Simulation summary

| Compound | Symmetry | Case | Method | Remark | Result |
|---|---|---|---|---|---|
| perovskite SrHfO3 | - | (001) film at +1% biaxial strain, space group Pnma, pseudocubic axes a ≤ b | r2SCAN+rVV10 | this method missed its lab check; r2SCAN+rVV10 missed a lab check of how strain shifts anatase's soft mode | soft-mode frequency along a 126 cm-1; soft-mode frequency along b 126 cm-1; soft-mode frequency along c 126 cm-1; soft-mode share of the ionic permittivity along a 0.18; soft-mode share of the ionic permittivity along b 0.18; soft-mode share of the ionic permittivity along c 0.28 |
| O1 Zn1 | - | sulfur replacing oxygen (S_O), defect charge q = 0, n_def = 1 × 10^20 cm^-3, orientation-averaged | HSE06 (partly with r2SCAN force constants) + T-matrix and Boltzmann transport | the same calculation in r2SCAN missed its lab check | lattice thermal conductivity at 300 K (with only the defect's mass change) 53.6 W/(m K); lattice thermal conductivity at 300 K (with only the defect's force-constant change) 46.2 W/(m K) |
| monoclinic (P21/c) HfO2 with Gd on 3.12% of the cation sites and Ta on 3.12% of the cation sites | - | stress-free, one quasi-random Hf30GdTaO64 cell | r2SCAN | not checked against measurements | shortest edge of the pseudocubic cell 5.122 Å; middle edge of the pseudocubic cell 5.190 Å; longest edge of the pseudocubic cell 5.300 Å |
| Mo3Al | Pm-3n | interstitial Al | PBEsol | the same calculation in r2SCAN missed its lab check on diffusion in compounds | migration barrier 0.18 eV; activation energy of diffusion, formation plus migration (stoichiometric crystal at 300 °C) 7.26 eV |
| layered hexagonal (held flat) GaN with Y on 16.7% of the cation sites | - | clamped to the wurtzite phase's (0001) plane at 0% biaxial strain, one quasi-random Ga40Y8N48 cell | LDA | not checked against measurements | energy relative to the wurtzite film 442.2 meV per formula unit |
| wet-etch step in which aqueous OH⁻ and N(CH₃)₄⁺ together break the Si-O bond of the SiO₂ model Si(OSiH₃)₂F-OSiH₃ | - | 3 additional explicit water molecules, 1 M preassociated etchant, associative pathway | LC-ωPBE-D3(BJ)/SMD//B3LYP-D4 | this method missed its lab check; the change with temperature is unreliable | log10 of the Eyring rate per bond in s⁻¹ (80 °C, 1 mol/L of preassociated etchant) 5.0 |
| wurtzite GaN | P63mc | Cd on Ga's site, net spin 1 μB at charge 0 and 0 μB at charge -1 | DD-r2SCAN + one-dimensional multiphonon theory with HSE06 coupling | from an extrapolated curve; near or past the s-wave limit, so it only shows fast capture; such values missed their lab check badly, and real capture can be far faster | direct multiphonon capture cross-section at 300 K (hole capture at charge -1) 2e-13 cm² |
| gaseous ZnC11H27N3O in the saturated vapor over solid Zn2(C10H24N3O)2(Me)2 (C10H24N3O has SMILES CN(C)CC([O-])(CN(C)C)CN(C)C) | - | molecular solid, P21/c, 2 f.u. per primitive cell | rev-vdW-DF2 | this method missed its lab check on differences between like compounds; melting and decomposition are ignored; this method overstates metal-organics' vapor pressures, on average over tenfold; this functional's sublimation energies depend on the pseudopotentials | mole fraction (at the temperature where the vapor pressure is 1 Torr) 0.89 |
| low-density a-InGaZnO₄ (ρ = 5.24 g/cm³) | - | O atom (bonded to 2 Ga and 1 Zn; 2.78 Å from the defect) at an O vacancy (charge +2; the missing O was bonded to 2 Ga and 1 Zn; nearest metals Ga at 2.3 Å, Ga at 2.8 Å, Zn at 3.4 Å and In at 4.0 Å) | r2SCAN | such values missed their lab check; a learned potential made the glass | quadrupole coupling C_Q of ¹⁷O -4.79 MHz; field-gradient asymmetry η 0.86 |
| gaseous MoO2MeCl | - | name: chloro(methyl)dioxomolybdenum | binary-encounter-Bethe (BEB) theory on Hartree-Fock orbitals with an ωB97M-V threshold | not checked against measurements; Hartree-Fock's electronic state may differ from DFT's | electron-impact ionization rate coefficient (Maxwellian electrons, kT = 2 eV) 9.5e-17 m³/s; electron-impact ionization rate coefficient (Maxwellian electrons, kT = 3 eV) 1.1e-15 m³/s; electron-impact ionization rate coefficient (Maxwellian electrons, kT = 5 eV) 1e-14 m³/s; electron-impact ionization rate coefficient (Maxwellian electrons, kT = 10 eV) 6.5e-14 m³/s |
| gas-phase ion-pair formation e⁻ + HfCp2Me → HfCpMe⁺ + Cp⁻ + e⁻ | - | - | B2GP-PLYP-D3(BJ)//ωB97X-D3(BJ) | not checked against measurements | thermochemical threshold energy at 0 K 9.04 eV |
| initially clean Cu(111) with 1.5 Br atoms added per nm² | - | recoil ejection of Br from the surface, PKA: outermost Br with 3 Br–Cu bonds to the surface, E_PKA = 3.488 eV, direction: outward normal, cell: 0.66 nm², temperature: 0 K, one trajectory | r2SCAN molecular dynamics | - | rise of the Br (at 21.04 fs) 0.59 Å; rise of the Br (at 39.23 fs) 1.03 Å; rise of the Br (at 65.46 fs) 1.56 Å; rise of the Br (at 92.57 fs) 2.00 Å; rise of the Br (at 134.42 fs) 2.55 Å |
| quartz (SiO₂) | #154 | complex formed by sulfur replacing oxygen and the oxygen vacancy (S_O–V_O), overall spin moment 1 μB when the defect charge is +1, 0 μB when it is 0, metastable arrangement when it is +1 | DD-r2SCAN + one-dimensional multiphonon theory with HSE06 coupling | one charge is never the lowest (negative U); from an extrapolated curve; depends on where the coupling is taken; such values missed their lab check badly, and real capture can be far faster | direct multiphonon capture cross-section at 300 K (hole capture at charge 0) 2.3e-22 cm² |
| ruthenium (0001) with 100% of its fcc hollows filled by adsorbed H | - | H2 adsorbed, 1.01 nm² supercell | optB88-vdW//r2SCAN+rVV10 | not checked against measurements | molecular adsorption energy (negative if bound) -0.06 eV |
| one aluminum atom incorporated substitutionally on the titanium sublattice 4.2 Å beneath the C49-TiSi₂(021) surface terminated by silicon | - | axes a < c < b | BEEF-vdW on rescaled rev-vdW-DF2 geometries | the same calculation in rev-vdW-DF2 missed its lab check on pure metals; the real surface would probably be partly covered by its own adatoms | substitution energy (Al taken from solid Al, Ti returned to solid Ti) 3.44 eV |
| amorphous indium gallium zinc oxide with an atomic ratio of In:Ga:Zn = 10:1:1 | - | In atom (bonded to 6 O at 2.11 to 2.28 Å), defect-free quenched configuration #3 | r2SCAN with semicore states | such values missed their lab check, which had only other elements; a learned potential made the glass | quadrupole coupling C_Q of ¹¹⁵In -73 MHz |
| fluorinated (1̄11) facet of m-ZrO₂ carrying 18.0 F per square nanometre | - | reaction ZrCl3* + F* → Zr vacancy + ZrFCl3(g) at a top Zr atom (originally bonded to already come out onto the surface, 6.4 Å from its site, and has 6 F), rebuilt surface structure, A_cell = 1.33 nm² | rev-vdW-DF2//r2SCAN+rVV10 | not checked against measurements; the surface has many rebuilt forms, and lower ones may exist; the surface is metastable, as it has a lower form | desorption energy of the etch product 1.90 eV |
| the gas-phase dissociation RhCp(C2Me2)(CO) → RhCp(CO) + MeC≡CMe | - | C2Me2: 2-butyne | ωB97M-V//ωB97X-D3(BJ) | not checked against measurements; a ground state's spin is unsure | bond dissociation energy at 0 K 1.75 eV |
| the gas-phase dissociative ionization e⁻ + GeCl4(NMe3) → GeCl3(NMe3)⁺ + Cl + 2 e⁻ | - | - | ωB97M-V//ωB97X-D3(BJ) | not checked against measurements | thermochemical threshold energy at 0 K 9.13 eV |
| electron-induced loss of a singly charged bromine cation from gas-phase CF₂Br₂ leaving neutral CF₂Br and 2 free electrons | - | - | PBE0-D3(BJ)//ωB97X-D3(BJ) | - | thermochemical threshold energy at 0 K 14.41 eV |
| the aqueous cleavage of the Si-N bond of Si(NH2)2F-NHSiH3 (a cluster model of silicon nitride) by water (helped by acetic acid) | - | 3 further explicit waters, etchant at 1 mol/L, associative path | r2SCAN-D4/SMD//B3LYP-D4 | this method missed its lab check; probably overstates the barrier, as another protonated group would leave first; ωB97M-V's Si-N barriers are far below those from measured etch rates | Gibbs energy barrier at 25 °C (largest rise from the reactants or any minimum reached first, even off the path) 37.9 kJ/mol; log10 of the Eyring rate per bond in s⁻¹ (25 °C, 1 mol/L of etchant) 6.2 |
| BN | F-43m | interstitial P, charge +3, no free-carrier scattering | PBEsol (partly with r2SCAN force constants) + T-matrix and Boltzmann transport | the same calculation in r2SCAN missed its lab check on dopants that give free carriers; the defect's scattering is probably a little low; from a small supercell, whose images affect the defect strongly | lattice thermal conductivity at 300 K (1e17 defects/cm³) 865 W/(m K); lattice thermal conductivity at 300 K (1e18 defects/cm³) 834 W/(m K); lattice thermal conductivity at 300 K (1e19 defects/cm³) 650 W/(m K); lattice thermal conductivity at 300 K (1e20 defects/cm³) 305 W/(m K); lattice thermal conductivity at 300 K (1e21 defects/cm³) 108 W/(m K) |
| amorphous In-Ga-Zn oxide (In:Ga:Zn = 2:3:1) | - | Ga atom (neighbours O at 1.83, 1.84 and 1.87 Å; nearest metal In at 2.95 Å; 1.89 Å from the defect) with the most spin in its sphere at an O vacancy holding one H (charge 0; as H on metal; the missing O was bonded to 1 In and 2 Ga; nearest metals Ga at 1.9 Å, In at 1.9 Å, Ga at 2.1 Å, Ga at 3.1 Å and Ga at 3.6 Å) | HSE06 on r2SCAN geometries | not checked against measurements; a learned potential made the glass; this method's Ga and In couplings were 30 to 70% too small in two measured radicals; the isotropic part lacks core polarization; this form is never the stable one in HSE06 | isotropic ⁶⁹Ga hyperfine coupling 1755 MHz; principal ⁶⁹Ga hyperfine value (smallest in size) 1693 MHz; principal ⁶⁹Ga hyperfine value (middle in size) 1694 MHz; principal ⁶⁹Ga hyperfine value (largest in size) 1880 MHz |
| cluster of 5 Ag atoms on a WSe₂ monolayer | - | putative global minimum, unreacted with the surface | rev-vdW-DF2 | the same calculation in r2SCAN+rVV10 missed its lab check; the flat form isn't level | binding energy per atom against isolated adatoms (positive if bound) 0.96 eV; energy to detach one atom as an isolated adatom 1.26 eV; energy per atom relative to the bulk metal 1.22 eV; binding energy per atom against free atoms (positive if bound) 1.55 eV; energy to split into adsorbed clusters of 3 and 2 atoms 1.42 eV |